PET-OMat-S (machine-learned potential) gives Sn$_{3}$PbSSe$_{2}$Te [Pmm2] (remark: doubtful: the cell and its end members may not have kept one structure) a ΔH$_{mix}$ relative to Pb$_{4}$SSe$_{2}$Te (Pmm2) and Sn$_{4}$SSe$_{2}$Te (Pmm2) of -1.014 meV per atom.